Calculated properties

formula	space group	case	theory	remark	result
CuIr2O6	P321	-	r2SCAN meta-GGA	-	shear modulus 107 GPa; Young's modulus 280 GPa
LaGaTeO6	No. 149	-	r2SCAN meta-GGA	-	volume 13.4 Å³ per atom
WAl4 intermetallic	No. 8	-	r2SCAN meta-GGA	-	magnetic moment 0.00 μB per atom
B2 YAg	-	(110) surface plane	r2SCAN meta-GGA	-	surface energy 1.08 J/m²
ScPd5Se	P4/mmm	-	r2SCAN meta-GGA	-	volume 16.4 Å³ per atom
scandium tungsten molybdenum oxide Sc11W12MoO48	No. 10	-	r2SCANh	the magnetic order is undecided	magnetic moment 0.21 μB per atom
Li2FeBO4	No. 20	-	HSE06 hybrid DFT	-	calculated least direct gap 4.32 eV; density 3.20 g/cm³; energy above competing phases 37 meV/atom
Li5SbO5	C2/m	-	r2SCAN (on a learned potential's structures, which DFT didn't relax again where its forces were small, with any size correction from that potential's own relaxations)	here with no correction for the supercell's size	migration barrier for O by vacancies along the easiest path 0.66 eV